SiO₂(101) (α-cristobalite, 4.9 single silanols/nm²), band of the Si-O stretch of OH bonded to Si (2 modes per cell) at the reacting site before the step Hf-O-H* + InMe3 → Hf-O-InMe2* + CH4 (earlier: HfCl4 binds at O-H and loses Cl as HCl, then H2O replaces the grafted group's Cl with OH, releasing HCl (three times)), 1.6 nm² per periodic cell by PBEsol → mean internuclear distance r of the bonds taking part in the stretch 1.623 Å
Σ41 (540)[001] symmetric tilt grain boundary in fcc Au by PBEsol + spin-orbit coupling + Landauer transport (remark: the same calculation in r2SCAN missed its lab check; may depend on the cell's size) → resistance-area product 0.112 fΩ m², ⟨R⟩, average electron reflection probability 9.09 %, Landauer conductance divided by cross-sectional area 0.8144 ×10¹⁵ S/m²
otherwise H-covered Ge(001)-2×1, reaction Ge2H6(g) → GeH3* + GeH3* (dissociative adsorption; GeH3 goes to the Ge atom and GeH3 to the Sn atom) at neighbouring atoms of two dimers in one row (bare Ge and bare Sn), 2.56 nm² cell by r2SCAN+rVV10 (remark: this method missed its lab check on barriers; a lower path may exist) → E_a from the adsorbed state 0.77 eV, TS energy vs. separated reactants 0.21 eV, reverse reaction barrier 2.25 eV, overall energy barrier (largest rise from any state to a later one) 0.77 eV
borosilicate glass B-O scission by OH⁻ (aqueous, cluster model B(OH)₂-OSi(OH)₃), without additional explicit water molecules, etchant 1 mol L⁻¹, associative route by ωB97M-V/SMD//B3LYP-D4 (remark: this method missed its lab check; with so few waters the barrier may be far off) → Gibbs free energy barrier at 25 °C (largest rise from the reactants or any preceding minimum) 53.4 kJ/mol, log10 of the pseudo-first-order Eyring rate constant per bond in s⁻¹ at 25 °C and 1 mol/L etchant 3.4
gallium(III) nitride (GaN), gallium-site cadmium next to a gallium interstitial, charge +1, spin 1/2, about Cs symmetry, nucleus: N with 4 Ga at 1.93 to 1.99 Å, 1.93 Å from the atom with the most spin by HSE06 (remark: this charge is never the stable one) → PAW-sphere p spin population of the atom 0.054 electrons
amorphous gallium zinc oxide with an atomic Ga:Zn ratio of 5:1, nearest metal to an H on metal at an O vacancy holding two H (charge 0) by r2SCAN ΔSCF (remark: not checked against measurements; a learned potential made the glass; some sites include a lasting rearrangement of the glass) → Ga 2p XPS binding-energy shift from the element's average in the defect-free film (mean over 16 Ga-occupied sites) -0.11 eV, lowest Ga 2p binding energy shift among 16 Ga sites with respect to the Ga average in the defect-free film -0.49 eV, E_b(Ga 2p, highest of 16 Ga sites) − E_b(Ga 2p, defect-free film mean) 0.23 eV, 1σ of the Ga 2p CLS (N = 16 sites with Ga as that atom) 0.22 eV, ΔE_B(Ga 2p) averaged over the 6 sites with a first coordination shell of 3 O and 1 H, measured from the mean Ga value in the film without defects -0.08 eV, ΔE_B(Ga 2p) averaged over the 3 sites with a first coordination shell of 3 O and 2 H, measured from the mean Ga value in the film without defects 0.16 eV
the reaction TaF5* → TaF4* + F* on Al-terminated Al3Ta(110) precovered with 2.9 C2H5 per nm², 1.4 nm² cell by optB88-vdW//rev-vdW-DF2 (remark: this method puts whole depositions too far uphill) → ΔE_rxn (species adsorbed separately) -0.10 eV
hafnium zirconate (HfZrO₄) (#7), hafnium-site cobalt, polar orthorhombic phase, Hf and Zr in alternate (001) planes, charge 0, spin 5/2, about C1 symmetry, nucleus: O with 1 Co at 2.00 Å, 1 Hf at 2.35 Å and 1 Zr at 2.37 Å, 2.0 Å from the atom with the most spin by PBEsol on HSE06 geometries (remark: a lower, rearranged state exists) → ¹⁷O isotropic hyperfine coupling constant -13.8 MHz, anisotropic ¹⁷O hyperfine coupling constant b (A∥ = a + 2b) -9.91 MHz, oxygen-17 quadrupole coupling constant (QCC) -3.75 MHz, integrated spin magnetization in the atom's Voronoi volume 0.678 electrons
NH(ads) on Rh(100) by optB88-vdW//rev-vdW-DF2 (remark: the same calculation in rev-vdW-DF2 missed its lab check) → E_f (vs. NH₃(g), H₂(g)) -0.44 eV
monoclinic zirconium oxide, zirconium-site magnesium next to zirconium-site niobium, energetically preferred configuration in each charge state by DD-r2SCAN (remark: the pair may not be bound; not checked against measurements) → transition level ε(2-/3-) measured from the VBM 5.24 eV, d(E_T − E_V)/dp, -2/-3 level 34 meV/GPa, ∂(E_CBM − ε(-2/-3))/∂P -32 meV/GPa
O interstitial in 4:1:1 (In:Ga:Zn) amorphous In-Ga-Zn oxide by DD-PBE0 (remark: a learned potential made the glass; not checked against measurements; it may sooner change its charge at most sites; a lower hop is often missed) → standard deviation over sites of the lowest single-hop barrier (charge -2, the spare oxide ion moves on) 0.41 eV, standard deviation over sites of the lowest single-hop barrier (charge 0, the O-O bond passes to another pair of O) 0.18 eV
bare Ir(111), C atom (in C11H10Co2O5; bonded to O and Co, and to Ir of the surface; one of 2 alike) of the adsorbed product of the step CCTBA → CO* + C11H10Co2O5* (CCTBA dissociates at its Co-C bond), coverage 0.98 per nm² by r2SCAN+rVV10 (remark: the product may have lower forms) → r(C-O) 1.17 Å, r(C-Co) 1.95 Å, C–Ir(surf) bond length 1.97 Å, z − z(top heavy atom of the adsorbate-free surface) 2.2 Å
hexagonal zirconium boride (ZrB₂) (#191), interstitial fluorine diffusion, (001) in-plane diffusion, highest-lying saddle configuration, fluorine neighboured by 2 B by r²SCAN → q_Bader(F) -0.98 e, V_Bader(F) 7.5 Å3
3C-SiC (F-43m), Cu on Si's site, 3C polytype, charge -2, spin 1/2, about C1 symmetry, nucleus: C with 4 Si at 1.87 to 1.91 Å, 4.76 Å from the atom with the most spin, the lower in isotropic coupling's size of 2 such by PBEsol on HSE06 geometries → carbon-13 contact hyperfine coupling 8.69 MHz, axial component b of the carbon-13 hyperfine tensor (A∥ = a + 2b) 1.98 MHz, integrated spin magnetization in the atom's Voronoi volume 0.018 electrons
Al(CH₃CH(CH₂)CH₃)2(Cp)(a) → Al(CH₃CH(CH₂)CH₃)(Cp)(a) + CH₃CH(CH₂)CH₃(a) on aluminum-terminated NiAl(100) by optB88-vdW//rev-vdW-DF2 (remark: this method puts whole depositions too far uphill; a bond is so stretched that an adsorbate may be little more than its pieces; an adsorbate's ring lies on the surface, and has nearly left its metal) → ΔE_rxn (species adsorbed separately) -0.47 eV
polar orthorhombic (Pca21) ZrO2 with Sr on 6.25% of the cation sites and Ta on 12.5% of the cation sites, stress-free, one quasi-random Zr26Ta4Sr2O64 cell, single domain, axis 1 the long one and 3 along the polarization as counted from fluorite by r2SCAN+rVV10 (remark: not checked against measurements) → elastic modulus C11 315 GPa, elastic modulus C22 362 GPa, elastic modulus C33 373 GPa, elastic modulus C23 128 GPa, elastic modulus C13 103 GPa, elastic modulus C12 126 GPa
reaction SiH3N(CH3)2* → N(CH3)2* + SiH3* on Si-terminated PtSi(011) (axes b < a < c) precovered with 3.8 CH3 per nm², slab cell with a surface area of 1.58 nm² by optB88-vdW//rev-vdW-DF2 (remark: the same calculation in rev-vdW-DF2 missed its lab check on clean surfaces' barriers) → activation energy (E_a) relative to the adsorbed reactant state 0.41 eV, coverage-induced shift of the transition-state energy from its clean-surface value, both relative to the gas phase 0.22 eV
clean silicon (001) 2×1 surface under an equibiaxial in-plane strain of +1.5%, reaction Sn (adatom) + Si (top layer) → Sn (top layer) + Si (adatom) (an adatom's exchange into the top layer), in-plane supercell area 2.44 nm² by HSE06-D3(BJ)//r2SCAN+rVV10 (remark: not checked against measurements; its electronic state is in doubt) → ΔE_rxn 0.19 eV
rutile-structured TiO₂ with Ti-site co-substitution of 1 Zn and 2 Ta per 16-f.u. supercell, single-domain Cm phase, lowest-energy configuration sampled, clamped at its stress-free lattice, 0 K, parent rutile axes ordered a ≤ b by LDA (remark: the same calculation in r2SCAN+rVV10 missed its lab check; the rutile cell can't hold a distortion that may lower it; functionals disagree on how polar it is; the cell is polar, so this may be a frozen ferroelectric's response; undoped rutile TiO2 comes out much too soft) → c-axis relative permittivity between −1 and +1 MV/cm 223, field-induced polarization at 1 MV/cm along c (stiffer field polarity) 17.69 μC/cm², W_st at 1 MV/cm (along c, stiffer sense) 7.18 J/cm³, change in c-axis polarization on applying 1 MV/cm along c with the softer polarity 21.67 μC/cm², U_stored (E = 1 MV/cm, E ∥ c, softer polarity) 8.53 J/cm³
amorphous In-Ga-Zn oxide (In:Ga:Zn = 1:1:2), O atom (bonded to 1 In and 2 Zn; 2.71 Å from the defect) at an O vacancy (charge +2; the missing O was bonded to 1 Ga and 3 Zn; nearest metals Zn at 1.7 Å, Zn at 2.4 Å, Ga at 2.4 Å, Zn at 3.0 Å and Ga at 3.3 Å) by r²SCAN (remark: not checked against measurements; a learned potential made the glass; includes a lasting rearrangement of the glass; without the cell's charged background, about 0.2 eV higher per unit of positive charge; with the core hole its sign may differ) → initial-state O 1s core-level shift (CLS) from the mean O binding energy in the defect-free film -0.85 eV, initial-state O 1s core-level binding energy shift relative to the same atom in the defect-free structure 0.05 eV
m-hafnium dioxide, hafnium-site scandium next to hafnium-site zirconium, charge 0, spin 1/2, about C1 symmetry, nucleus: Zr with 7 O at 2.02 to 2.28 Å, part of the defect, 3.77 Å from the atom with the most spin by DD-PBE0 on HSE06 geometries (remark: the isotropic part is numerically unsure by about 3 MHz; the isotropic part lacks core polarization) → isotropic component of the ⁹¹Zr hyperfine tensor 0.50 MHz
hexagonal Ta₅N₆ (tantalum nitride) (#193), interstitial magnesium atom by r²SCAN (remark: not checked against measurements; the ideal crystal is unstable in this method) → Mg defect formation energy (reference: elemental bulk Mg) -0.25 eV
otherwise H-covered Si(111), band of the bend of SiH bonded to three Si (2 modes per cell) beside the reacting site before the step SiH2Cl2(g) → SiH2Cl* + Cl* (at two neighbouring top atoms (bare Si and bare Si)), 1.2 nm² cell by r2SCAN+rVV10 (remark: not checked against measurements) → IR intensity per cell with the field normal to the surface 0.0 km/mol
otherwise bare AlN(000-1) with a 2x2 array of Al adatoms, reaction AlCl3(g) → AlCl2* + Cl* (dissociative adsorption; AlCl2 goes to the N rest atom and Cl to the Al adatom) at an adatom and the nearest rest atom (bare Al and bare N), A_cell = 1.00 nm² by r2SCAN+rVV10 (remark: not checked against measurements) → energy of adsorption of the unreacted species (exothermic taken as negative) -5.37 eV, E_rxn of the product vs. separated reactants -6.10 eV
O interstitial near the Si(001) interface with HfO₂, 0.6 Å inside the Si at interface 2, the lower (001) face against HfO₂, bonds to 2 Si in the +2 charge state and to 2 Si in the 0 charge state by HISS (remark: one site in one model; one charge is only metastable; the same calculation in HSE06 missed its lab check) → ε(+1/0) − E_VBM, Si -0.12 eV
aqueous-phase reaction between SiF₃(AsH₂) and H₂O forming SiF₃(OH) and AsH₃, un-ionized molecules at 1 M in pure water, without explicit solvation by r2SCAN-D4/SMD//B3LYP-D4 (remark: checked against only a few measurements) → Gibbs free energy change for the reaction at 25 °C -82.9 kJ/mol
clean RuAl(110) surface, ordered monolayer of the amine C6H7N (R-NH2 → RNH2*, R = phenyl) by r2SCAN+rVV10 on rev-vdW-DF2 geometries (remark: not checked against measurements; r2SCAN+rVV10's magnetism here may be an artefact; a small difference, which magnifies errors; at one density or more, a ring has leant over, and binds through its carbons) → energy change per molecule added on taking the packing density from 3.19 to 3.99 per nm² (negative if energy is released) 0.2 eV
bare Mo(110) surface, band of the antisymmetric C-H stretch of CH3 bonded to Ga (2 modes per cell) at the reacting site after the step GaMe3 → GaMe2* + Me*, 1.1 nm² per periodic cell by PBEsol (remark: such values missed their lab check in r2SCAN+rVV10; the product may have lower forms) → harmonic freq. (intensity-weighted avg.) 3070 cm⁻¹
gas-phase ligand exchange between SiH₃N(CH₃)₂ and TiCl₄ to form SiH₂ClN(CH₃)₂ and TiHCl₃ by PBE0-D3(BJ)//ωB97X-D3(BJ) (remark: not checked against measurements; the saddle lies below the separated products) → enthalpy of the singlet transition state relative to the separated reactants at 298 K 37.6 kJ/mol
vitreous GeS₂, reaction Ge-S + HCl → Ge-Cl + H-S of one molecule with one Ge-S bond, single typical site: bond length 2.27 Å, Ge under attack with 4 S neighbors, departing S with 2 Ge neighbors and a bond angle of 82° by r2SCAN on r2SCAN+rVV10 geometries (remark: barely checked against measurements; a learned potential made the glass; probably about 0.2 eV too low, to judge by coupled cluster on molecules; a higher saddle may lie on the way) → energy of the activated complex relative to the free gas and the bare glass 1.14 eV, barrier to reaction from the molecule's energetically most favourable state beside the bond 1.23 eV
the reaction SiH2Cl2* → SiHCl2* + H* on Si-terminated Mo3Si(110) precovered with 17.0 O per nm², 1.35 nm² cell by RPBE//rev-vdW-DF2 (remark: the layer has a lower arrangement that the search missed; the barrier may be too high, as the path starts above the reactants' lowest state; the surface itself rearranges; counts from the reactant's rearranged layer; the top may be too high, as its layer is in a higher form than the reactant's; the search may have missed a lower arrangement of the layer; may include a further rebuilding of the surface) → TS energy vs. gas-phase reactant 7.44 eV
TiI₄(ads) → TiI₃(ads) + I(ads) on Al-terminated Al₃Ti(110), C₂H₅-precovered at 5.7 nm⁻², slab cell with a surface area of 1.4 nm² by r2SCAN+rVV10//rev-vdW-DF2 (remark: the same calculation in rev-vdW-DF2 missed its lab check on clean surfaces' barriers; the saddle has no imaginary mode on a rigid slab; the program warned about an electronic state; the layer rearranges into a higher form than its reference, and a lower one may exist) → activation energy (E_a) relative to the adsorbed reactant state 0.75 eV, TS energy vs. gas-phase reactant 0.25 eV